DFT results

An O atom (in C4H15HfN2O3Si; bonded to Si and Hf; accepting an H bond from O) of the adsorbed product of the step Hf-O-H* + SiH(NMe2)3 → Hf-O-SiH(NMe2)2* + HNMe2 (earlier: HfCl4 binds at O-H and loses Cl as HCl, then H2O replaces the grafted group's Cl with OH, releasing HCl (three times)) on α-cristobalite SiO$_{2}$(101) surface with 4.9 single silanol groups per nm² (θ = 0.61 nm⁻²) was studied in HSE06 ΔSCF on r²SCAN+rVV10 geometries (remark: its lab check passed, but had no case like this; the product may have lower forms), where its O 1s XPS peak position on a binding-energy scale zeroed at the adsorbate-free surface's vacuum level and calibrated with one measured line equals 536.74 eV and its O 1s binding energy shift relative to the substrate peak equals -1.21 eV.